When Sc2TaCo3 in P4/mmm is calculated with DFT (PBEsol), the magnetic moment is 0.2 μB/atom.

When La3NiInSbS6 in P1, no. 1 (two solute atoms far from each other) is calculated with HSE06 hybrid DFT (remark: doubtful: it includes the strain energy of another functional's geometry), the pair interaction energy E_int (negative values indicate attraction) is -0.748 eV.

We ran SevenNet-l3i5 (machine-learned potential) on a Na substitutional on In (Na_{In}) in ZB InP (1 of 16 replaced) and found that its energy of substitution is 0.9 eV.

We ran r2SCAN meta-GGA on the Ti2Sn (001) surface in Cmcm, no. 63 (8.9 Å thick film) and found that its electronic DOS in a window of about ±0.2 eV centered on the Fermi energy is 1.338 states/eV per atom.